Computed values

r2SCAN predicts that Na3FeS3 (P2_1/c, no. 14) has an elastic constant C11 of 47.1 GPa, an elastic constant C12 of 16.1 GPa, an elastic constant C13 of 21.7 GPa, an elastic constant C22 of 50.0 GPa, an elastic constant C23 of 21.2 GPa and an elastic constant C33 of 50.9 GPa.
r2SCAN gives BaMg2NiZn (P4/mmm, no. 123) a theoretical band gap of 0.00 eV.
r2SCAN gives VMo4Ir5 (P4/mmm, no. 123) a bulk modulus of 326 GPa.
r2SCAN gives Co5Ni4 (I4/mmm, no. 139) an interband part of Im ε(ω) at a photon energy of 3 eV of 16 and an interband part of Im ε(ω) at a photon energy of 5 eV of 4.0.
r2SCAN gives BaHf3N4 (P6_3/mmc, no. 194) a free-carrier plasma frequency of 5.12 eV, an rms electron group velocity at E_F of 7.18 ×10⁵ m/s, an interconnect figure of merit ρλ of 14.2 ×10⁻¹⁶ Ω m², a minimum plasma frequency of 4.48 eV, a maximum plasma energy ħω_p of 5.41 eV and a product of resistivity and electron mean free path along the most favourable axis of 12.5 ×10⁻¹⁶ Ω m².
r2SCAN predicts that Th6AsSe2S3 (C2/m, no. 12) has a free-carrier plasma frequency of 4.33 eV, an rms electron group velocity at E_F of 5.66 ×10⁵ m/s, an interconnect figure of merit ρλ of 15.9 ×10⁻¹⁶ Ω m², a minimum plasma frequency of 3.89 eV, a maximum plasma energy ħω_p of 4.55 eV and a product of resistivity and electron mean free path along the most favourable axis of 14.4 ×10⁻¹⁶ Ω m².
r2SCAN+rVV10 gives Cs2CuNbSe4 (Fddd, no. 70) a hole eff. mass (a direction) of 0.94 mₑ, a hole effective mass along b of 6.2 mₑ and a m_h* (∥ c) of 22 mₑ.
r2SCAN+rVV10 gives C20H22Br2I2N8O4S2 (P-1, no. 2) a hole effective mass along a direction 2° from [101] of 6.2 mₑ.